{"formula": "tetragonal K3Fe2F7", "sg": "I4/mmm", "xc": "r²SCAN", "maximum spin magnetic moment on a single atom [Bohr magnetons]": 3.670}
{"formula": "tetragonal BaMn2Bi2", "sg": "I4/mmm", "case": "(100) biaxial strain, ε∥ = +3.6%, ε⊥ = 0", "xc": "GGA-PBE", "magnetic moment per atom [μB per atom]": 0.00}